PBEsol on r²SCAN geometries run on TaB2 (P6/mmm), Mo on Ta's site (remark: not checked against measurements) finished: Mo impurity formation energy, referenced to bulk Mo and bulk Ta = 1.19 eV
optB86b-vdW on r²SCAN geometries run on V2AlC (P63/mmc), Hf on Al's site (remark: not checked against measurements) finished: Hf impurity formation energy, referenced to bulk Hf and bulk Al = 0.92 eV
optB86b-vdW on r²SCAN geometries run on CHf (Fm-3m), Zn_Hf defect, rich limits from the elemental reference phases or the onset of spontaneous vacancy formation, neglecting secondary compound phases (remark: not checked against measurements) finished: solution energy of Zn under Hf-rich conditions, relative to bulk Zn = 5.86 eV, solution energy of Zn under C-rich conditions, relative to bulk Zn = 4.44 eV
HSE06 on r²SCAN geometries run on W atom inserted into amorphous GeSe, +1 charge state, Fermi level at the middle of the gap, averaged over supercells using the most stable site in each (remark: not checked against measurements; a learned potential made the glass) finished: formation energy with μ_W set to the energy of an isolated W atom = -6.44 eV